Computed values

| crystal | space group | case | method | remark | specific surface energy [J/m2] |
|---|---|---|---|---|---|
| Rb2PdH4 | I4/mmm | (100) surface, 6.0 Å film | r²SCAN | - | 0.22 |
| monoclinic RbNaMgO$_{2}$ | C2/c, No. 15 | (001) face, t$_{film}$ = 4.6 Å | r²SCAN | - | 0.75 |
| Hf4InC2Sb | P-6m2 | (11-20) surface, 6.7 Å film | HSEsol | doubtful: it includes the strain energy of another functional's geometry | 2.22 |
| TaB | Cmcm | (100) surface, 4.9 Å film | PET-OMat-S (machine-learned potential) | - | 3.83 |